Computed values

r2SCAN+rVV10 gives the reaction O-H* + SiMe2(nBu)(NMe2) → O-SiMe2(nBu)* + HNMe2 (SiMe2(nBu)(NMe2) = butyl(dimethylamino)dimethylsilane) on amorphous Al2O3 with 7.2 OH per nm² (2.22 nm² cell) (remark: this method missed its lab check on barriers; a lower path may exist; one patch of a glass that a learned potential made; the slab has a lower form) a surface reaction barrier starting from the adsorbed state of 0.99 eV and a ΔETS (vs. separated reactants) of -0.43 eV.

HSE06-D3(BJ)//r2SCAN+rVV10 gives the etch step (*O)2SiF2 + MeOH(g) → (*O)SiF2(OCH3) + *OH (MeOH breaking the Si-O back bond; once the site has reacted with 1 HF) on α-cristobalite SiO2(101) with 4.9 single silanols per nm² (1.63 nm² cell) (remark: r2SCAN+rVV10 missed its lab check on barriers; a higher saddle may lie on the way) an E_act (adsorbed reactants → TS) of 1.33 eV, a transition state energy ETS referenced to the free reactants of 0.54 eV and a reverse barrier of 0.57 eV.

RPBE//r2SCAN+rVV10 predicts that the reaction GeH4(g) → GeH3* + H* (dissociative adsorption; GeH3 goes to the Ge atom and H to the Si atom) at two neighbouring rebonded atoms at a step's foot (bare Si and bare Ge) on 2×1-reconstructed Si(001) with rebonded SB steps, otherwise H-terminated (periodic surface cell, 4.73 nm²) (remark: r2SCAN+rVV10 missed its lab check on barriers) has a barrier height referenced to the adsorbed state of 0.09 eV, a relative energy of the transition state (zero = separated reactants) of -0.03 eV and a reverse barrier of 1.92 eV.

RPBE//r2SCAN+rVV10 predicts that the reaction SiMe(NMe2)3 → C7H20N3Si* + H* (by C-H scission; SiMe(NMe2)3 = tris(dimethylamino)(methyl)silane) on clean (110) surface of molybdenum (simulation cell cross-section 1.12 nm²) (remark: r2SCAN+rVV10 missed its lab check on barriers) has a surface reaction barrier starting from the adsorbed state of 0.09 eV and a ΔETS (vs. separated reactants) of 1.36 eV.